Calculated properties

At the PBE0-D3(BJ) on r²SCAN+rVV10 geometries level, one HCl molecule in hydrogenated a-SiCN containing 21 atom % H (Si46N32C26H28 supercell) (at one cell's bottleneck, in a ring of 10 Si, 6 C and 4 N atoms, centred 1.77 Å from the nearest atom of the undisturbed glass, closest contact H to H 1.42 Å) (remark: not checked against measurements; the glass is a bond-switching model; for the intact gas, which may also react with the glass; counted from a lower form of the glass) shows a barrier to diffusion (highest point of the easiest path through the glass, relative to the lowest site) of 1.41 eV.

According to rev-vdW-DF2 on r²SCAN+rVV10 geometries, one N2 molecule in amorphous GeSe2 (at one cell's bottleneck, centred 2.4 Å from the nearest atom of the undisturbed glass, closest contact N to Se 2.90 Å) (remark: not checked against measurements; a learned potential made the glass; counted from a lower form of the glass; the top is approximate, as no saddle converged) has a barrier to diffusion (highest point of the easiest path through the glass, relative to the lowest site) of 1.02 eV.

At the r²SCAN+rVV10 level, one Ne atom in ZnSnO3 (amorphous) (remark: not checked against measurements; a learned potential made the glass; in some cells the energy may include a settling of the glass, or a lower site may be missing, or the gas only turns or shifts at the saddle) shows a barrier to diffusion (highest point of the easiest path through the glass, relative to the lowest site, median over 3 cells) of 1.57 eV and a barrier to diffusion with zero-point energy (highest point of the easiest path through the glass, relative to the lowest site, median over 3 cells) of 1.58 eV.

At the r²SCAN on r²SCAN+rVV10 geometries level, one Xe atom in amorphous SiBCN with 8% H (modelled as Si28B24N54C8H10) (at one cell's bottleneck, centred 1.73 Å from the nearest atom of the undisturbed glass, closest contact Xe to H 2.35 Å) (remark: not checked against measurements; the glass is a bond-switching model; bonds of the glass change; what the saddle joins is unconfirmed; a structure isn't fully relaxed; the barrier is only a lower bound for its path; one of the path's saddles is unconfirmed, so the barrier may be too low; counted from a lower form of the glass) shows a barrier to diffusion (highest point of the easiest path through the glass, relative to the lowest site) of 5.76 eV.

According to PBE0-D3(BJ) on r²SCAN+rVV10 geometries, one Xe atom in TiSi2O6 (amorphous) (at one cell's bottleneck, in a ring of 4 Ti, 4 Si and 8 O atoms, centred 1.49 Å from the nearest atom of the undisturbed glass, closest contact Xe to O 2.76 Å) (remark: not checked against measurements; a learned potential made the glass; bonds of the glass change; counted from a lower form of the glass) has a barrier to diffusion (highest point of the easiest path through the glass, relative to the lowest site) of 2.44 eV.